Calculated properties

We ran HSE06-D3(BJ)//r2SCAN+rVV10 on the reaction Ga (adatom) + Si (top layer) → Ga (top layer) + Si (adatom) (an adatom's exchange into the top layer) on clean Si(001)-2x1 with its in-plane lattice constant changed by −1.5% (2.29 nm² simulation cell) (remark: not checked against measurements; its electronic state is in doubt) and found that its energy of the products relative to the reactants is 0.70 eV. We ran LAK on r2SCAN geometries on an In atom (bonded to 6 O; 2.60 Å from the defect) at an O vacancy holding two H (charge +2; as one H on metal and a hydroxyl; the missing O was bonded to 1 In and 2 Ga; nearest metals Ga at 1.9 Å, Ga at 2.2 Å, In at 2.8 Å, In at 3.4 Å and In at 3.5 Å) in amorphous In-Ga-Zn-O (In:Ga:Zn = 3:1:1) (remark: such values missed their lab check, which had only other elements; a learned potential made the glass) and found that its ¹¹⁵In NQCC (C_Q) is 322 MHz. When an In atom (with a share of the trapped electrons; neighbours O at 2.07, 2.19 and 2.20 Å; nearest metal Ga at 2.54 Å; 2.72 Å from the defect) at interstitial H (charge -1; as a hydroxyl; nearest metals Ga at 2.4 Å, Ga at 2.7 Å, Ga at 2.7 Å, In at 2.7 Å and In at 2.8 Å) in amorphous In-Ga-Zn-O (In:Ga:Zn = 1:3:2) is calculated with r2SCAN meta-GGA (remark: a learned potential made the glass; metals trap two of the electrons, and in HSE06 such forms are almost never as stable as charge +1), the number of s electrons gained within the atom's sphere on introducing the defect is 0.14. We ran RPBE + harmonic transition-state theory on rescaled r2SCAN geometries and vibrations on interstitial H diffusion in Ta (tantalum metal) in P4₂/mnm (without tunneling correction, along the fastest diffusion direction, weak anisotropy, p(H₂) = 1 bar, dilute-solution approximation, compound formation ignored) (remark: the same calculation in r2SCAN missed its lab check on activation energies; beyond the dilute limit, so only a formal value) and found that its common logarithm of the permeability coefficient in atoms per metre per second at 100 °C is 17.8 and its common logarithm of the permeability coefficient in atoms per metre per second at 400 °C is 18.2. When an In atom (neighbours O at 2.06, 2.18 and 2.18 Å; nearest metal Ga at 2.97 Å; 3.76 Å from the defect) with the most spin in its sphere at an O vacancy holding one H (charge 0; as H on metal; the missing O was bonded to 1 In, 1 Ga and 1 Zn; nearest metals In at 2.1 Å, Zn at 2.1 Å, Ga at 3.0 Å, Ga at 3.5 Å and Zn at 3.7 Å) in underdense amorphous InGaZnO₄ of density 4.75 g/cm³ is calculated with r2SCAN meta-GGA (remark: a learned potential made the glass; this form is never the stable one in HSE06), the s-channel spin population in the atom's projector augmented-wave sphere is 0.224 electrons, the atomic p spin population (PAW sphere) is 0.105 electrons and the d component of the site-projected spin magnetisation (PAW sphere) is -0.003 electrons. We ran rev-vdW-DF2 on the band of the Si-O stretch of OH bonded to Mg and Si (one mode per cell) at the reacting site after the step Mg-O-H* + Hf(NMe2)4 → Mg-O-Hf(NMe2)3* + HNMe2 (earlier: MgCp2 binds at O-H and loses Cp as CpH, then H2O replaces the grafted group's Cp with OH, releasing CpH) on α-cristobalite SiO2(101) with 4.9 single silanols per nm² (1.6 nm² cell) (remark: not checked against measurements; the product may have lower forms) and found that its IR intensity per cell with the field normal to the surface is 57 km/mol. We ran r2SCAN+rVV10 on a Ga dangling bond (backed by three N) near the interface of SiO2 on the polar faces of Al0.25Ga0.75N (0.6 Å into the Al0.25Ga0.75N from interface 1, the metal face, (0001), of Al0.25Ga0.75N against SiO2, total charge 0, reaction: among the atoms of Ga• + NH3, a step that breaks N-H and forms Ga-H) (remark: one path at one site in one model; a more direct path may be much lower; not checked against measurements) and found that its transition-state energy relative to the isolated neutral dangling bond and gas-phase NH₃ is -0.16 eV. When a free-standing (001) film of 3 cation layers cut from polar orthorhombic (Pca21) ZrO2 (polar axis c, with 1 × (F⁻ added on the positive face and O replaced by F on the negative face) per 27 Å² cell) is calculated with HSE06 on r2SCAN+rVV10 geometries (remark: not checked against measurements; the bare film is only metastable), the surface charge-pair formation energy E_f with respect to the clean film (per pair, HF in, H₂O out, favorable if negative) is -3.781 eV and the IE shift vs. bare film (from bulk E_v, avg. of both faces) is 0.00 eV. When La_Ru substitutional defect in amorphous Ru₅₀Zr₅₀ (site-averaged) is calculated with PBEsol on r2SCAN geometries (remark: not checked against measurements; a learned potential made the glass), the substitution energy relative to bulk La and bulk Ru is 1.66 eV. When Ru in Fm-3m (under a constant hydrostatic tension of 2 GPa, in shear on (111) along [11-2], other stresses relaxed, stress and strain counted from the hydrostatic state) is calculated with r2SCAN meta-GGA, the ε_⊥ (normal to the slip plane) at shear strain γ = 1.4% is 0.0 %, the ε_⊥ (normal to the slip plane) at shear strain γ = 3.5% is 0.1 % and the ε_⊥ (normal to the slip plane) at shear strain γ = 7% is 0.2 %. We ran r2SCAN+rVV10 on the reaction Sn-O + H2O → Sn-OH + H-O of one molecule with one Sn-O bond in amorphous SnO2 (at one 2.22 Å bond picked as typical, with the attacked Sn bonded to 7 O, and the leaving O to 3 Sn at angles of 113° and 139° to the bond) (remark: barely checked against measurements; a learned potential made the glass; probably about 0.2 eV too low, to judge by coupled cluster on molecules; the search is unsure in glasses with a metal; the attacked bond doesn't fully break) and found that its E(TS) − E(free molecule) − E(empty glass) is 1.94 eV. When an O atom (bonded to 2 Ga and 1 Zn; 2.45 Å from the defect) at an O vacancy holding two H (charge 0; as two H on metals; the missing O was bonded to 2 Ga and 1 Zn; nearest metals Zn at 1.7 Å, Ga at 1.9 Å, Ga at 2.1 Å, Ga at 3.1 Å and Zn at 3.3 Å) in amorphous In-Ga-Zn oxide (In:Ga:Zn = 1:2:1) is calculated with r2SCAN meta-GGA (remark: such values missed their lab check; a learned potential made the glass), the ¹⁷O C_Q is -4.85 MHz and the quadrupolar asymmetry is 0.86. When the aqueous conversion of [TiO(C2H6O2)(H2O)3]²⁺ (octahedral, singlet, ligand bound by 2 alcohol OH, protonated at coordinated alcohol O ×2) to [Ti(C2H5O2)(OH)(H2O)4]²⁺ (octahedral, singlet, ligand bound by 1 alcohol O, protonated at alcohol O) (balanced by liquid water; ligand, in any protonation state: ethylene glycol) is calculated with ωB97M-V/SMD//B3LYP-D4 with 12 explicit outer waters and a learned potential's vibrations (remark: not checked against measurements; unsure by about 10 kJ/mol), the ΔG° at 25 °C is 10.0 kJ/mol. We ran ωB97M-V/SMD//B3LYP-D4 on the aqueous cleavage of the Si-H bond of SiH(NH2)2-H (a cluster model of hydrogen-rich nitride or polysilazane) by HF (with 3 extra explicit water molecules and 1 M etchant, via an associative route) (remark: this method missed its lab check) and found that its ΔG(separated reactants → product complex) at 25 °C is -158.9 kJ/mol. We ran r2SCAN+rVV10 on hexafluoroacetylacetone (enol form) adsorbed on clean Ti(0001) (0.84 intact molecules per nm²) (remark: the slab's magnetism is unchecked; the slab's magnetism is probably much exaggerated; at best metastable, as a reacted form is lower in r2SCAN+rVV10) and found that its adsorption-induced work function change is 0.08 eV and its unsigned net spin moment of the adsorbate by Hirshfeld population analysis is 0.23 μ_B. We ran HSE06-D3(BJ)//r2SCAN+rVV10 on the reaction SiCl2(g) + CH3* → CH2(SiHCl2)* (insertion in a surface bond) at a surface Si atom on 3C-SiC(001)-2×1 with H on all other surface sites (H* on an Si next to the site, 1.52 nm² cell) (remark: not checked against measurements) and found that its forward reaction barrier from the adsorbed state is 2.09 eV, its saddle-point energy relative to the separated reactants is 1.43 eV, its activation energy for the back reaction is 3.43 eV and its overall activation energy, largest rise from any state to a later one is 2.09 eV. When Si₃Ge:N (P-4m2, [N] = 2.5×10²⁰ cm⁻³, 2.08% of Ge sites) (ordered (non-random) alloy, ordered array of neutral dopants, undoped-host r2SCAN cell, site point group Cs, SOC off) is calculated with LAK on r2SCAN geometries (remark: not checked against measurements; another form is close in energy, and other methods may prefer it), the total spin moment per impurity is 1 μ_B, the N local moment is 0.06 μ_B and the magnetic moment on the atoms neighboring N is 0.26 μ_B. When COOH adsorbed on Rh(111) precovered with 2.5 Me-amd per nm² (1.57 nm² cell, Me-amd: N,N'-dimethylacetamidinate) is calculated with optB88-vdW//rev-vdW-DF2 (remark: the same calculation in rev-vdW-DF2 missed its lab check on clean surfaces), the reaction energy to form it from the gases H₂O, CH₄ and H₂ is 0.75 eV. When a single Ru adatom at an A step (with a square microfacet) of Au(111) is calculated with transition-state theory on RPBE with r2SCAN+rVV10's prefactor (remark: the same calculation in r2SCAN+rVV10 missed its lab check on barriers; the adatom is metastable, as it's lower once it enters or rearranges the surface), the Γ_hop per path on the terrace at 25 °C is 1.7e+09 s⁻¹, the Γ_hop per path on the terrace at 100 °C is 7.2e+09 s⁻¹, the Γ_hop per path on the terrace at 250 °C is 3.8e+10 s⁻¹ and the Γ_hop per path on the terrace at 400 °C is 9.4e+10 s⁻¹. We ran HSE06 at r2SCAN's lattice on the La-C pair (La_Zr–C_O) in ordered Hf₀.₅Zr₀.₅O₂ in Pc (C1-symmetry defect of charge 0 at a 3-fold coordinated oxygen site, polar orthorhombic structure with alternating (001) layers of hafnium and zirconium) and found that its d(C–O) at the defect is 1.427 Å. We ran HSE06//r2SCAN+rVV10 on the reaction 1/2 N2(g) → N(surface) on initially clean Si(100)-p(2×2) with buckled dimers after adsorption of 10.2 N atoms per nm² (in-plane supercell area: 1.18 nm2) (remark: r2SCAN+rVV10 missed its lab check on metals; a rebuilt layer, which a real surface needn't reach) and found that its mean differential reaction energy over the range from zero to this coverage is -1.37 eV and its average reaction energy from 6.8 per nm² to this coverage is -1.70 eV. When gaseous NbCl5(PH3) (name: pentachloro(phosphine)niobium) is calculated with CCSD(T)//ωB97X-D3(BJ) (remark: not checked against measurements; DFT may falsely share the charge between the ion's pieces), the adiabatic IE to a weakly bound cationic complex of fragments is 9.38 eV. We ran r2SCAN meta-GGA on a Zn atom (bonded to 5 O; to 4 O without the defect; 2.56 Å from the defect) at interstitial H (charge -1; as a hydroxyl; nearest metals Ga at 2.3 Å, Zn at 2.6 Å, Ga at 2.6 Å, In at 2.8 Å and In at 2.8 Å) in amorphous In-Ga-Zn-O (In:Ga:Zn = 2:1:3) (remark: not checked against measurements; a learned potential made the glass; metals trap two of the electrons, and in HSE06 such forms are almost never as stable as charge +1; includes a lasting rearrangement of the glass; without the cell's charged background, about 0.2 eV higher per unit of positive charge; with the core hole its sign may differ) and found that its Zn 1s XPS binding energy shift (initial-state approximation) referenced to the mean of all Zn sites in the defect-free film is -0.10 eV and its change in the atom's initial-state Zn 1s binding energy on introducing the defect is 0.10 eV. We ran r2SCAN+rVV10 on one Ne atom in glassy Sc₂O₃ (at one cell's bottleneck, in a ring of 4 Sc and 4 O atoms, centred 1.54 Å from the nearest atom of the undisturbed glass, closest contact Ne to Sc 2.23 Å, at the transition state) (remark: a learned potential made the glass; bonds of the glass change) and found that its highest harmonic normal-mode frequency of the gas species with the glass network fixed is 390 cm-1 and its 2nd highest harmonic vibrational wavenumber of the guest in the rigid glass is 290 cm-1.